First-principles data

We ran DFT (PBEsol) on Nb (Fddd, #70) (+0.75% biaxial strain parallel to (010)) and found that its a is 2.753 angstrom, its lattice parameter b is 5.287 angstrom, its unit-cell parameter c is 9.855 angstrom, its density is 8.602 g/cc, its mean NN distance is 2.753 angstrom and its shortest Nb–X distance (X in the first shell) is 2.753 angstrom. Experiment gives unstrained Nb (Im-3m) a density of 8.57 g/cm³ (at STP).